Simulation summary

* CAsON2S2F5 in P21/c: TASK calculated direct–fundamental bandgap difference (TASK) 0.00 eV
* EuIr2Si2 in I4/mmm: DFT (r2SCAN) mass density 11.51 g/cm3, E_hull (compound itself excluded from the hull) -131 meV atom⁻¹, cohesive energy of the solid 6.21 eV per atom, DOS at the Fermi level 0.51 per eV per atom
* Ga2SiO5 in Pnnm: hybrid DFT (HSE06) bulk modulus calculated with the HSE06 hybrid functional 140.5 GPa, shear modulus calculated with the HSE06 hybrid functional 72 GPa, HSE06 Young's modulus 185 GPa
* Zn2GeS4 in I-4, (101) surface: DFT (r2SCAN) (remark: may be polar) surface energy per unit area 0.65 J m-2